DFT results

BaSn$_{2}$(BO$_{3}$)$_{2}$ (P$\bar{3}$) by r2SCAN => crystallographic density D$_{x}$ 4.18 g cm⁻³, cohesive energy (E$_{coh}$) 5.80 eV per atom
scandium selenide Sc$_{2}$Se$_{3}$ (Immm) by r2SCAN => enthalpy of formation -1.94 eV per atom